DFT results

Calculations on monoclinic Ca2PbIrO6 [Pc, No. 7] with r2SCAN yield a net spin moment of 0.00 Bohr magnetons per atom.
Calculations on orthorhombic La2FeN3 [Immm, No. 71] with r2SCAN yield a ρ_calc of 6.97 g/cm³, an E_hull (compound itself excluded from the hull) of -135 meV atom⁻¹ and a cohesive energy (E_coh) of 5.68 eV atom⁻¹.
With HSE06, we obtain for tetragonal CrVMoO6 [P4_2nm, No. 102] a HSE06 band gap of 0.62 eV.
Calculations on YMn3B2 [P6/mmm] with PBE yield a ρ_calc of 6.42 g/cm³, an E_hull (compound itself excluded from the hull) of 70 meV atom⁻¹, a cohesive energy (E_coh) of 5.04 eV atom⁻¹ and a Fermi-level density of states of 0.67 per eV per atom.
With r2SCAN, we obtain for TiBe2 [P6/mmm] a ρ_calc of 3.21 g/cm³, a cohesive energy (E_coh) of 4.26 eV atom⁻¹ and a Fermi-level density of states of 0.59 per eV per atom. In experiments on TiBe2 (Fd-3m), the density is 3.23 g/cm³.
Calculations on rhombohedral Mn3TiO6 [R3, No. 146] with r²SCAN+U yield a largest atom-resolved magnetic moment of 4.12 μ_B, a magnetization of 0.33 T and a lowest energy among non-FM spin configurations, referenced to FM of -22.7 meV per magnetic atom.
Calculations on tetragonal KInTe2 [I-4m2, No. 119] with HSEsol yield a calculated direct band gap of 1.63 eV, a ρ_calc of 4.80 g/cm³ and an E_hull (compound itself excluded from the hull) of 58 meV atom⁻¹.
Calculations on monoclinic MgSiO2(OH)2 [Pm, No. 6] with r²SCAN+rVV10 yield a net spin moment of 0.00 Bohr magnetons per atom.